DFT results

| Formula | Symmetry | Case | Theory | Result | experiment |
|---|---|---|---|---|---|
| CaCdZnS₃ | P3m1 | (0001) plane strained biaxially by -1% | DFT-PBE | a 4.103 Å; cell parameter along the c axis 10.43 Å; density 3.430 g/cm³; average nearest-neighbor distance 2.480 Å; minimum distance from Cd to its nearest neighbors 2.542 Å; distance from cadmium to the furthest atom in its first coordination sphere 2.548 Å | - |
| TiTa₄NbC₆ | Cm | - | DFT-PBE | a 10.45 Å; lattice constant b 3.151 Å; cell parameter along the c axis 8.907 Å; density 11.72 g/cm³; average nearest-neighbor distance 2.207 Å; conventional-cell β 115.2 deg | - |
| MgRuAs₂ | R3m | - | DFT-PBE | a 4.010 Å; cell parameter along the c axis 20.46 Å; density 4.810 g/cm³; average nearest-neighbor distance 2.420 Å | - |
| monoclinic GaAlO₃ | C2/m | - | DFT-PBEsol | a 12.11 Å; lattice constant b 2.997 Å; cell parameter along the c axis 5.714 Å; density 4.769 g/cm³; average nearest-neighbor distance 1.807 Å; conventional-cell β 103.5 deg | - |
| Ta3NbS10 | P4mm | - | DFT-PBE | a 6.507 Å; cell parameter along the c axis 11.38 Å; density 3.296 g/cm³; average nearest-neighbor distance 2.330 Å; minimum distance from S to its nearest neighbors 2.276 Å; distance from sulfur to the furthest atom in its first coordination sphere 2.373 Å | - |
| La₂Au₄GaSb | R3̄m | (101̄0) plane strained biaxially by -1.2% | DFT-PBEsol | a 5.102 Å; cell parameter along the c axis 23.96 Å; density 11.81 g/cm³; average nearest-neighbor distance 2.884 Å; minimum distance from La to its nearest neighbors 2.960 Å; distance from lanthanum to the furthest atom in its first coordination sphere 3.620 Å | - |
| Li2TaNbO6 | C2 | +1% uniaxial strain along [010] | DFT-PBEsol | a 5.021 Å; lattice constant b 9.691 Å; cell parameter along the c axis 5.043 Å; density 5.307 g/cm³; average nearest-neighbor distance 1.976 Å; minimum distance from Nb to its nearest neighbors 1.945 Å | - |
| LaAgO₂ | R3̄m | external pressure of 10 GPa | DFT-PBEsol | a 3.675 Å; cell parameter along the c axis 17.86 Å; density 6.647 g/cm³; average nearest-neighbor distance 2.064 Å; minimum distance from O to its nearest neighbors 1.969 Å; distance from oxygen to the furthest atom in its first coordination sphere 1.969 Å | - |
| GeSi₅ | I4̄m2 | external pressure of 1 GPa | DFT-PBEsol | a 3.855 Å; cell parameter along the c axis 16.33 Å; density 2.915 g/cm³; average nearest-neighbor distance 2.354 Å | - |
| Ga3P2N | Cc | +2% uniaxial strain along [100] | DFT-PBEsol | a 6.384 Å; lattice constant b 10.82 Å; cell parameter along the c axis 6.225 Å; density 4.679 g/cm³; average nearest-neighbor distance 2.103 Å; minimum distance from N to its nearest neighbors 1.983 Å | - |
| TaNbCo₄ | R3̄m | non-spin-polarized | DFT-PBEsol | a 4.703 Å; cell parameter along the c axis 23.05 Å; density 11.50 g/cm³; average nearest-neighbor distance 2.485 Å | - |
| HfSSe | P3m1 | (0001) plane strained biaxially by +0.5% | PBE+D3(BJ) | a 3.674 Å; cell parameter along the c axis 5.913 Å; density 6.954 g/cm³; average nearest-neighbor distance 2.583 Å; minimum distance from Se to its nearest neighbors 2.672 Å; distance from selenium to the furthest atom in its first coordination sphere 2.672 Å | - |
| Ga₂BAs₃ | P3m1 | (0001) plane strained biaxially by +2% | DFT-PBE | a 3.940 Å; cell parameter along the c axis 9.484 Å; density 4.883 g/cm³; average nearest-neighbor distance 2.311 Å; minimum distance from As to its nearest neighbors 2.079 Å; distance from arsenic to the furthest atom in its first coordination sphere 2.489 Å | - |
| SnGeSeTe | - | sheet, +0.8% uniaxial strain along the shortest lattice vector | rev-vdW-DF2 | a 4.248 Å; lattice constant b 4.533 Å; average nearest-neighbor distance 2.729 Å; thickness d from the bottommost to the topmost atom 8.680 Å; minimum distance from Sn to its nearest neighbors 2.729 Å; distance from tin to the furthest atom in its first coordination sphere 3.224 Å | - |
| NiAs-type MoN | P63/mmc | -0.5% biaxial strain in the (0001) plane | DFT-PBEsol | a 2.817 Å; cell parameter along the c axis 5.663 Å; density 9.384 g/cm³; average nearest-neighbor distance 2.156 Å; minimum distance from N to its nearest neighbors 2.156 Å; distance from nitrogen to the furthest atom in its first coordination sphere 2.156 Å | unstrained MoN (phase not stated): density 9180 kg/m³, or 9.18 g/cm³ |
| In₃AsSb₂ | I4̄m2 | - | DFT-PBEsol | a 4.519 Å; cell parameter along the c axis 19.07 Å; density 5.652 g/cm³; average nearest-neighbor distance 2.743 Å | - |